| Crystal | Case | Theory | Remark | Result |
|---|---|---|---|---|
| Al impurity in the Σ17 (410)/[001] symmetrical tilt grain boundary of fcc Cu | one solute atom per 0.79 nm² | DFT-PBEsol | only its sign in r2SCAN was checked against measurements | Rice-Wang change in the work of separation per solute atom (negative if embrittling) (solute left where the cleavage finds it) 0.13 eV |
| H at the Al(111)/TiN(111) coincidence interface with Ti-terminated TiN | one solute atom per 0.90 nm², matched at 13:12 surface cells, rotated by 16.1°, TiN strained by -1.7% and -1.7% | RPBE | the same calculation in r2SCAN missed its lab check; an idealized interface, with no sites tried inside the TiN; the fracture surfaces are metastable; the conductor would break within itself first | Rice-Wang change in the work of separation per solute atom (negative if embrittling) (solute on the Al fracture surface) -0.19 eV |
| substitutional Co on the Al site at the Σ3 (112)[1-10] symmetric tilt grain boundary of CsCl-type RuAl | one solute atom per 0.87 nm² | DFT (r2SCAN) | not checked against measurements; the host has moments that may be an artifact | Rice-Wang change in the work of separation per solute atom (negative if embrittling) (solute left where the cleavage finds it) 0.12 eV; change in the work of separation per area (solute left where the cleavage finds it) 0.02 J/m²; free-surface segregation energy from a substitutional site in bulk RuAl (negative if bound) (solute left where the cleavage finds it) -0.06 eV |
| Cu at the Σ5 (310)[001] symmetric tilt grain boundary in fcc Ir | one solute atom per 0.94 nm² | DFT (r2SCAN) | only its sign was checked against measurements | Rice-Wang change in the work of separation per solute atom (negative if embrittling) (solute left where the cleavage finds it) -0.31 eV; change in the work of separation per area (solute left where the cleavage finds it) -0.05 J/m² |
| Cu at the Σ13 (510)[001] symmetric tilt grain boundary in bcc Mo | one solute atom per 0.76 nm² | RPBE | only its sign in r2SCAN was checked against measurements | Rice-Wang change in the work of separation per solute atom (negative if embrittling) (solute left where the cleavage finds it) -0.60 eV |
| O at the coincidence interface of Ir(111) with bcc Ta(110) | one solute atom per 0.77 nm², matched at 6:5 surface cells, rotated by 19.5°, Ta strained by 0.8% and -1.3% | RPBE | the same calculation in r2SCAN missed its lab check; an idealized interface, with no sites tried inside the Ta; the conductor would break within itself first | Rice-Wang change in the work of separation per solute atom (negative if embrittling) (solute on the Ta fracture surface) -1.69 eV |
| Zr substituting for Al at the Σ9 (221)[1-10] symmetric tilt grain boundary in CsCl-type NiAl | one solute atom per 0.74 nm² | RPBE | not checked against measurements; the cut leaves faces that lie above the crystal's plain ones | Rice-Wang change in the work of separation per solute atom (negative if embrittling) (solute at its most stable site on either fracture surface) 0.00 eV |
| As substituting on the Si site at the (211) twin interface in C11b-type MoSi<sub>2</sub> | one solute atom per 0.85 nm² | DFT-PBEsol | not checked against measurements | Rice-Wang change in the work of separation per solute atom (negative if embrittling) (solute at its most stable site on either fracture surface) -1.19 eV |
| Cl segregated to the coincidence interface between Cu(001) and TiN(001) | one solute atom per 0.83 nm², matched at 13:9 surface cells, rotated by 33.7°, TiN strained by 1.5% and 1.5% | RPBE | the same calculation in r2SCAN missed its lab check; an idealized interface, with no sites tried inside the TiN; a lower, rearranged form on a fracture surface isn't counted; a lower, rearranged form isn't counted | Rice-Wang change in the work of separation per solute atom (negative if embrittling) (solute on the TiN fracture surface) -2.27 eV |
| interstitial O at the MoSi<sub>2</sub>(110)/TaN(0001) coincidence interface (tetragonal MoSi<sub>2</sub>, Ta-terminated WC-type TaN) | one solute atom per 0.71 nm², matched at 4:9 surface cells, rotated by 0.1°, TaN strained by 2.8% and 2.5% | RPBE | the same calculation in r2SCAN missed its lab check; an idealized interface, with no sites tried inside the TaN; the conductor would break within itself first | Rice-Wang change in the work of separation per solute atom (negative if embrittling) (solute on the TaN fracture surface) -2.71 eV |
| O at the (10-12)[1-210] symmetric tilt grain boundary in hcp Ru | one solute atom per 0.69 nm² | DFT-PBEsol | only its sign in r2SCAN was checked against measurements | Rice-Wang change in the work of separation per solute atom (negative if embrittling) (solute left where the cleavage finds it) -3.35 eV |
| copper at the coincidence interface joining Ru(0001) to β-Si<sub>3</sub>N<sub>4</sub>(0001) | one solute atom per 1.58 nm², matched at 25:3 surface cells, rotated by 30°, Si3N4 strained by 2.6% and 2.6% | DFT (r2SCAN) | this method missed its lab check; an idealized interface, with no sites tried inside the Si3N4; may not be fully relaxed | Rice-Wang change in the work of separation per solute atom (negative if embrittling) (solute on the Ru fracture surface) 0.01 eV; change in the work of separation per area (solute on the Ru fracture surface) 0.00 J/m² |
| Si at the coincidence interface of Cu(111) with Si-terminated 3C-SiC(111) | one solute atom per 0.72 nm², matched at 13:9 surface cells, rotated by 13.9°, SiC strained by -1.4% and -1.4% | DFT (r2SCAN) | this method missed its lab check; an idealized interface, with no sites tried inside the SiC; the conductor would break within itself first; includes a transfer of charge that parted faces wouldn't have | Rice-Wang change in the work of separation per solute atom (negative if embrittling) (solute on the SiC fracture surface) -0.50 eV; change in the work of separation per area (solute on the SiC fracture surface) -0.11 J/m² |
| Cl substituting for Ti at the (011) twin boundary in C54 TiSi2 | one solute atom per 1.13 nm², with a the shortest axis and c the longest | DFT-PBEsol | not checked against measurements | Rice-Wang change in the work of separation per solute atom (negative if embrittling) (solute at its most stable site on either fracture surface) -4.50 eV |
| interstitial H at the coincidence interface of Si-terminated NiSi2(111) with Ti-terminated TiN(111) | one solute atom per 0.88 nm², matched at 7:12 surface cells, rotated by 10.9°, TiN strained by -2.8% and -2.8% | DFT (r2SCAN) | this method missed its lab check; an idealized interface, with no sites tried inside the TiN; the conductor would break within itself first | Rice-Wang change in the work of separation per solute atom (negative if embrittling) (solute on the NiSi2 fracture surface) -0.06 eV; change in the work of separation per area (solute on the NiSi2 fracture surface) -0.01 J/m² |
| Cu at the coincidence interface of Ru(0001) with two sheets of graphene | one solute atom per 0.82 nm², matched at 13:16 surface cells, rotated by 13.9°, graphene strained by -1% and -1% | RPBE+D4 | the same calculation in r2SCAN missed its lab check; an idealized interface, with no sites tried inside the graphene | Rice-Wang change in the work of separation per solute atom (negative if embrittling) (solute on the graphene fracture surface) 3.56 eV |
| C at the Cu(111)/TaN(0001) coincidence interface with N-terminated WC-type TaN | one solute atom per 0.66 nm², matched at 4:3 surface cells, rotated by 30°, TaN strained by -0.6% and -0.6% | RPBE | the same calculation in r2SCAN missed its lab check; an idealized interface, with no sites tried inside the TaN; the fracture surfaces are metastable | Rice-Wang change in the work of separation per solute atom (negative if embrittling) (solute on the Cu fracture surface) 0.13 eV |
| S at the fcc Rh Σ9 (221)[1-10] symmetric tilt GB | one solute atom per 0.87 nm² | DFT (r2SCAN) | only its sign was checked against measurements; the host has moments that may be an artifact | Rice-Wang change in the work of separation per solute atom (negative if embrittling) (solute at its most stable site on either fracture surface) -1.88 eV; change in the work of separation per area (solute at its most stable site on either fracture surface) -0.35 J/m² |
| S substituting for Si at the coincidence interface of tetragonal MoSi2(110) with Ru(0001) | one solute atom per 1.24 nm², matched at 7:19 surface cells, rotated by 4.2°, Ru strained by 1.6% and 1.3% | DFT (r2SCAN) | this method missed its lab check; an idealized interface, with no sites tried inside the Ru; the conductor would break within itself first | Rice-Wang change in the work of separation per solute atom (negative if embrittling) (solute on the MoSi2 fracture surface) -1.42 eV; change in the work of separation per area (solute on the MoSi2 fracture surface) -0.18 J/m² |
| interfacial Si in the Ir(111)/Si<sub>3</sub>N<sub>4</sub>(0001) coincidence interface (beta polymorph of Si<sub>3</sub>N<sub>4</sub>) | one solute atom per 1.60 nm², matched at 25:3 surface cells, rotated by 30°, Si3N4 strained by 3.2% and 3.2% | DFT (r2SCAN) | this method missed its lab check; an idealized interface, with no sites tried inside the Si3N4 | Rice-Wang change in the work of separation per solute atom (negative if embrittling) (solute on the Ir fracture surface) 0.25 eV; change in the work of separation per area (solute on the Ir fracture surface) 0.03 J/m² |
| Al<sub>3</sub>Sc(111) / TaN(0001) (WC type, Ta-terminated) coincidence interface containing interstitial O | one solute atom per 0.87 nm², matched at 1:4 surface cells, rotated by 0°, TaN strained by -1.6% and -1.6% | DFT-PBEsol | the same calculation in r2SCAN missed its lab check; an idealized interface, with no sites tried inside the TaN; the conductor would break within itself first | Rice-Wang change in the work of separation per solute atom (negative if embrittling) (solute on the Al3Sc fracture surface) -1.45 eV |
| Cl substituting for Co at the coincidence interface of CoAl(110) with Si-terminated 3C-SiC(111) | one solute atom per 0.90 nm², matched at 8:11 surface cells, rotated by 12.4°, SiC strained by 3.1% and -3.3% | DFT (r2SCAN) | this method missed its lab check; an idealized interface, with no sites tried inside the SiC; may not be fully relaxed; the host has moments that may be an artifact; the interface was relaxed in a higher electronic state | Rice-Wang change in the work of separation per solute atom (negative if embrittling) (solute on the CoAl fracture surface) -2.53 eV; change in the work of separation per area (solute on the CoAl fracture surface) -0.45 J/m² |
| W at the coincidence interface of Mo(001) with TiN(001) | one solute atom per 0.79 nm², matched at 8:9 surface cells, rotated by 45°, TiN strained by -0.7% and -0.7% | DFT (r2SCAN) | this method missed its lab check; an idealized interface, with no sites tried inside the TiN | Rice-Wang change in the work of separation per solute atom (negative if embrittling) (solute on the TiN fracture surface) 4.91 eV; change in the work of separation per area (solute on the TiN fracture surface) 0.99 J/m² |
| interstitial B at the Σ5 (310)[001] symmetric tilt grain boundary in L12 Al3Sc | one solute atom per 1.06 nm² | DFT (r2SCAN) | not checked against measurements | Rice-Wang change in the work of separation per solute atom (negative if embrittling) (solute at its most stable site on either fracture surface) -0.10 eV; change in the work of separation per area (solute at its most stable site on either fracture surface) -0.02 J/m²; free-surface segregation energy from an interstitial site in bulk Al3Sc (negative if bound) (solute at its most stable site on either fracture surface) -1.15 eV |